Simulation summary

1. tetragonal CsAgBr2 [P4/nmm, tetragonal]: DFT-PBEsol energy of formation -1.2 eV/atom
2. tetragonal Ti4PtZn [P4/mmm, tetragonal]: SevenNet-l3i5 (machine-learned potential) energy of formation -0.5 eV/atom
3. LaIrSb [P-62m]: DFT-HSE06 (remark: doubtful: it includes the strain energy of another functional's geometry) energy of formation -1.0 eV/atom
4. Sr2CaGa2Ge2 [Immm]: DFT-PBEsol energy of formation -0.6 eV/atom
5. tetragonal HfTaAu [P4/nmm, tetragonal]: DFT-PBEsol energy of formation -0.3 eV/atom
6. monoclinic Rb3RhClF5 [Cm, monoclinic]: DFT-r2SCAN energy of formation -2.4 eV/atom
7. tetragonal CuCd2AlS4 [I-4, tetragonal]: PET-MAD-S 1.6 (machine-learned potential) energy of formation -0.9 eV/atom
8. monoclinic TiSi3C4 [Cm, monoclinic]: optB88-vdW (remark: doubtful: it includes the strain energy of another functional's geometry) energy of formation -0.2 eV/atom